Simulation summary

Crystal	Symmetry	Theory	Principal component of the electric field gradient at the tin site [×10²¹ V/m²]	Sn-site field-gradient asymmetry parameter
Au₂Pd₉Sn	P4/mmm	DFT (r2SCAN)	-3.44	0.00